Computed values

Calculations on Y on Al's site next to a vacancy of N in wurtzite AlN (space group P63mc) (charge -1, spin 1, about Cs symmetry, nucleus: Al with 3 N at 1.90 to 1.95 Å, 2.91 Å from the atom with the most spin, mean of 2 alike) with PBEsol on HSE06 geometries (remark: the ground state is unsure; the isotropic part lacks core polarization) yield an isotropic hyperfine parameter a for ²⁷Al of 146 MHz and a b(²⁷Al) = (A∥ − A_iso)/2 of 8.27 MHz.
Calculations on a magnesium substitutional on aluminum adjacent to a silicon substitutional on aluminum in corundum (Al₂O₃) (charge +1, spin 1/2, about C1 symmetry, nucleus: Al with 6 O at 1.85 to 1.95 Å, 1.94 Å from the atom with the most spin) with r2SCAN on HSE06 geometries (remark: the isotropic part lacks core polarization) yield an isotropic hyperfine parameter a for ²⁷Al of -13.9 MHz and a b(²⁷Al) = (A∥ − A_iso)/2 of 0.67 MHz.